RPBE on rescaled r2SCAN geometries gives a free-standing (111) slab, 3.95 nm thick, of Rh [Fm-3m, cubic] (conduction along [10-1] at 300 K, 18 atomic planes thick) (remark: not checked against measurements; functionals differ widely on its moments) a width-normalised ballistic conductance for a chemical potential shift of -0.2 eV of 96.8 G₀/nm, a width-normalised ballistic conductance for a chemical potential shift of -0.1 eV of 94.8 G₀/nm, a width-normalised ballistic conductance for a chemical potential shift of +0.1 eV of 93.7 G₀/nm and a width-normalised ballistic conductance for a chemical potential shift of +0.2 eV of 93.5 G₀/nm. r2SCAN on r2SCAN+rVV10 geometries predicts that a C atom (bonded to H, 2 C and Hf; C-C 1.41 to 1.42 Å, C-Hf 2.53 Å; one of 5 alike) of intact adsorbed HfCp2Cl2 on hydroxylated (-111) surface of monoclinic ZrO2 with 4.5 bridging OH groups per nm² (adsorbed at a surface density of 0.75 × 10¹⁴ per cm²) (remark: partly dissociated, with a bond stretched by over 18%; at best metastable, as a reacted form is lower; a bond of the surface opens) has a ground-state QTAIM charge of C of -0.17 e, a final-state Bader charge of C, including the core-hole charge of -1.28 e, a number of electrons gained by the adsorbate on core-hole formation from Bader analysis, which overestimates the charge transfer of 0.17 and an initial-state C 1s CLS range over like atoms (max − min) of 0.30 eV. harmonic transition-state theory on optB88-vdW//rev-vdW-DF2 gives the conversion of adsorbed Co(CO)4 and adsorbed oxygen into adsorbed Co(CO)3 and adsorbed CO2 on Co(0001) (remark: the same calculation in rev-vdW-DF2 missed its lab check on barriers; a ligand is bound by another atom than usual; a lower path, on which other bonds change too, may exist; only an estimate, as no saddle converged) a log10 of the forward rate constant in site⁻¹ s⁻¹ at 200 °C and unit coverages of -9.8, a log10 of the forward rate constant in site⁻¹ s⁻¹ at 300 °C and unit coverages of -5.8, a log10 of the forward rate constant in site⁻¹ s⁻¹ at 400 °C and unit coverages of -3.0 and a log10 kb (s⁻¹ per site, unit coverages) at 300 °C of 0.2. transition-state theory with Eckart tunneling on r2SCAN-D4//ωB97X-D3(BJ) gives the gas-phase protolysis SiH3N(CH3)2 + CH3CH(CH3)OH → SiH3OCH(CH3)2 + HN(CH3)2 (remark: the same calculation in ωB97M-V missed its lab check on rates) a log10 of the bimolecular rate constant in cm³/(molecule·s) at 100 °C (high-pressure limit) of -21.4, a log10 of the bimolecular rate constant in cm³/(molecule·s) at 200 °C (high-pressure limit) of -20.3, a log10 of the bimolecular rate constant in cm³/(molecule·s) at 300 °C (high-pressure limit) of -19.6 and a log10 of the bimolecular rate constant in cm³/(molecule·s) at 400 °C (high-pressure limit) of -19.0. r²SCAN gives a near-interface N vacancy complexed with 2 H atoms for Si3N4 on the polar faces of Al0.25Ga0.75N (Al0.25Ga0.75N side of interface 1 with Si3N4 (Al0.25Ga0.75N(0001), metal polarity), distance 1.4 Å) (remark: one site in one model; the passivant doesn't stay bonded at the defect; its depth differs with its charge; not checked against measurements) an energy of reaction for passivation, with the atomic chemical potential fixed by H2 molecules and EF at the centre of the Al0.25Ga0.75N band gap (negative if energy is released) of 0.08 eV. ωB97M-V//ωB97X-D3(BJ) predicts that gaseous Ti(CH2tBu)Cl3 (name: trichloro(neopentyl)titanium) has a Ti 3d component of the MO hosting the attached electron after geometry relaxation of the anion of 79 %, a Cl 3p component of the MO hosting the attached electron after geometry relaxation of the anion of 12 %, an excess-electron orbital weight outside the occupied free-atom shells (relaxed anion) of 7 % and an rms radius of the added electron's orbital at the anion equilibrium geometry of 1.3 angstrom. GGA-PBEsol predicts that Si2N2O [Cmc21] (sinoite structure, axes c < b < a, in tension along [001], other stresses relaxed) has a true tensile stress σ at ε = 1% of 3.00 GPa, a true tensile stress σ at ε = 2.5% of 7.50 GPa, a true tensile stress σ at ε = 5% of 14.9 GPa, a true tensile stress σ at ε = 7.5% of 22.2 GPa, a true tensile stress σ at ε = 10% of 29.1 GPa and a true tensile stress σ at ε = 12.5% of 35.3 GPa. HSE gives the (H_i–Sn_Ge) defect complex in zincblende SiGe [F-43m, cubic] (an ordered alloy, charge 0, spin 1/2, about C3v symmetry, nucleus: Ge with 4 Si at 2.39 to 2.41 Å and 1 H at 2.74 Å, 3.88 Å from the atom with the most spin, mean of 3 alike) (remark: this charge is never the stable one; sensitive to the k-mesh) an atomic spin population (Voronoi partitioning) of 0.034 electrons, a local s-channel spin population (PAW-sphere projection) of 0.004 electrons, an atomic p spin population ρp (PAW sphere) of 0.019 electrons and an atomic d spin population ρd (PAW sphere) of 0.001 electrons. r²SCAN gives a Ga atom (bonded to 4 O at 1.79 to 1.88 Å) in amorphous InGaO_x (In/Ga = 1/5) (defect-free, melt-quenched sample 3) (remark: such values missed their lab check; a learned potential made the glass) a ⁷¹Ga quadrupolar coupling constant C_Q of -13.2 MHz and an asymmetry parameter of the nuclear quadrupole interaction of 0.59. r²SCAN gives an O atom (bonded to 2 Ga and 1 Zn; 2.86 Å from the defect) at an O vacancy with one H 2.9 Å away (charge -1; as H on metal; the missing O was bonded to 3 Ga; the metals nearest to the vacant site are Ga at 1.6 Å, Ga at 1.6 Å, Ga at 2.1 Å, Ga at 3.4 Å and Ga at 3.4 Å) in amorphous GaZnO_x (Ga/Zn = 5/1) (remark: not checked against measurements; a learned potential made the glass; metals trap two of the electrons; without the cell's charged background, about 0.2 eV higher per unit of positive charge; with the core hole its sign may differ) an initial-state O 1s core-level shift (CLS) from the mean O binding energy in the defect-free film of -0.55 eV and an O 1s binding energy shift in the initial-state approximation, relative to the same atom without the defect of -0.02 eV. r2SCAN+rVV10 gives the etch step CH2F2(g) → CH2F (on 1 Al and 1 O) + F (on 1 Al) (CH2F2 breaking its C-F bond) on bare (1-102) surface of α-Al2O3 (A_cell = 1.22 nm²) a Δμz per cell (surface with adsorbed products − initial surface, z pointing out of the surface) of -0.07 e Å. HSE gives interstitial hydrogen near the interface between SiO2 and Si(001) (0.5 Å into Si from interface 1, 1 O bond(s) at q = +1, 1 Si bond(s) at q = -1) (remark: one site in one model; its depth differs with its charge; this method missed its lab check; includes rebonding) a defect level for the vertical transition from charge 0 to +1, measured from the silicon valence band edge of 0.06 eV, an E_relax after vertical transition (0 → +1) of 0.60 eV and a ΔQ (+1/0) of 7.8 amu^½ Å. ωB97M-V//ωB97X-D3(BJ) gives the gas-phase protolysis Ir(acac)3 + HI → Ir(acac)2I + Hacac (Hacac: acetylacetone (enol), acac: acetylacetonate) (remark: this method missed its lab check on activation energies) an activation enthalpy at 298 K relative to the separated reactants on the singlet surface of 89.5 kJ/mol. transition-state theory on HSE06-D3(BJ)//r2SCAN+rVV10 with a ωB97M-V cluster correction predicts that the reaction O-WF5* + MeOH → O-WF4(OMe)* + HF (co-reactant's ligand exchange; following O-H* + WF6 → O-WF5* + HF; the grafted W is bonded to one O of the surface) on (101)-oriented alpha-cristobalite SiO2 with a silanol number of 4.9 OH/nm2 (all single silanols) (A_cell = 1.63 nm²) (remark: r2SCAN+rVV10 missed its lab check on barriers) has a log10 surface reaction rate constant (s⁻¹, from the adsorbed state, 300 °C) of 1.5 and a log10 surface reaction rate constant (s⁻¹, from the adsorbed state, 400 °C) of 2.7. HSE06 ΔSCF on r2SCAN+rVV10 geometries predicts that an F atom (bonded to Si of the surface; one of 3 alike) of reacted ClF3 (split into Cl (on Si) and 3 × F (on Si)) on Si(100)-(2×1), with one F on each dimer atom (coverage 0.85 per nm²) (remark: other products may be lower) has a F 1s core-level binding energy (CLBE, from the surface's pre-adsorption vacuum level, aligned to one measured peak) of 692.29 eV. ωB97M-V with measured sublimation enthalpies and rev-vdW-DF2's formation energy of the solid gives the reaction 2 Co(iPr-amd)2(g) + 1/2 Si2Cl6(g) → Co2Si(s) + 7/2 CH3CH(CH3)NC(CH3)NC(CH3)CH3(g) + CH3CHCH2(g) + 1/2 CH3CN(g) + 3 HCl(g) + 1/2 NH3(g) (iPr-amd: N,N'-diisopropylacetamidinate) (remark: this method missed its lab check) an enthalpy of reaction at 298 K of 3.16 eV. r2SCAN ΔSCF gives a Ta atom (bonded to 1 O at 2.08 Å, 5 N at 2.13 to 2.36 Å and 1 F at 2.18 Å; bonded to the added F; in the electrode's outer plane) at interstitial F (2.0 Å into the amorphous Al2O3 from the electrode's outer plane) in a stack of amorphous Al2O3 between TaN(001) electrodes with 4.8 more O per nm² (remark: atoms' shifts narrowly missed their lab check; one small model of the interface; the stack has a lower, rebuilt form) a Ta 4f XPS binding energy difference (solid vs. Fermi level minus gas-phase TaF5 vs. vacuum level) of -11.19 eV and a Ta 4f core-level shift relative to the mean binding energy inside the defect-free electrode of 0.55 eV. ωB97M-V//r2SCAN+rVV10 predicts that the reaction Zn(acac)2* → Zn vacancy + Zn(acac)2(g) at a top Zn atom (originally bonded to 5 F) on ZnF2(101) surface (1.32 nm² slab cell) (remark: not checked against measurements; a state may be metastable) has an energy required for desorption of the etch product of 3.25 eV. r2SCAN+rVV10//rev-vdW-DF2 gives Sc(Me-amd)Cp adsorbed on Sc/Si-terminated ScSi(010) (axes c < a < b) (Me-amd: N,N'-dimethylacetamidinate) (remark: the same calculation in rev-vdW-DF2 missed its lab check) a ΔE_form (ref. Sc(s), CH4(g), NH3(g), H2(g)) of 6.27 eV. r²SCAN gives an In atom (bonded to 5 O at 1.99 to 2.55 Å) in non-crystalline In–Ga–Zn oxide with [In]:[Ga]:[Zn] = 1:4:1 (defect-free, melt-quenched sample 3) (remark: such values missed their lab check, which had only other elements; a learned potential made the glass) a QCC C_Q for In-115 of -343 MHz and an asymmetry parameter of the nuclear quadrupole interaction of 0.55. harmonic transition-state theory on RPBE//rev-vdW-DF2 predicts that the formation of I* and Si* from SiI* on a CoSi2(110) slab whose termination exposes both Co and Si atoms has a 200 °C forward rate constant, log10(k/s⁻¹) of 5.1, a 300 °C forward rate constant, log10(k/s⁻¹) of 6.4, a 400 °C forward rate constant, log10(k/s⁻¹) of 7.3 and a log10 kb (s⁻¹ per site, unit coverages) at 300 °C of 9.1. r2SCAN+rVV10 predicts that oxygen vacancy near the interface of (0001)-oriented GaN with Al2SiO5 (3.0 Å into the amorphous Al2SiO5 from interface 1, the Ga face, (0001), of GaN against Al2SiO5, total charge 0, reaction: the O vacancy + H2 → 2 H on its cations) (remark: one path at one site in one model; may include a change elsewhere in the stack; not checked against measurements) has an initial-state energy relative to the isolated neutral site and gas-phase H2 of 0.30 eV, an ETS relative to neutral site + H2(g) of 1.14 eV and a relative energy of the final state (zero: separated neutral site and H2 gas molecule) of -0.20 eV. r2SCAN+rVV10 with HSE06 band edges predicts that Cr on Pb's site in galena (PbS) [Fm-3m] (remark: this method missed its lab check on levels) has a zero-phonon transition energy for hole capture by the q = 0 defect of 0.57 eV, a reorganization energy for hole capture by the q = 0 defect of 0.60 eV and a classical activation barrier to radiationless hole capture at a centre of charge 0 of 0.00 eV. r²SCAN gives the point defect Ce_Al in rhombohedral LaAlO3 a d_min(Ce–O), q = +1 of 2.12 angstrom, a Ce off-site displacement, q = +1 of 0.00 angstrom, a d_min(Ce–O), q = 0 of 2.17 angstrom and a Ce off-site displacement, q = 0 of 0.00 angstrom.